{"formula": "Sr2PdAu5Ga2", "sg": "P4mm", "xc": "MACE-MPA-0 (machine-learned potential)", "remark": "doubtful: the cell and its end members may not have kept one structure", "mixing energy relative to SrAu3Ga and SrPd3Ga in the P4/nmm structure [meV per atom]": -2.727}
{"formula": "Ga2Au3Pd3Sr2", "sg": "C2/m", "xc": "DFT-r2SCAN", "remark": "doubtful: the cell and its end members may not have kept one structure", "mixing energy relative to SrAu3Ga and SrPd3Ga in the P4/nmm structure [meV per atom]": -19.53}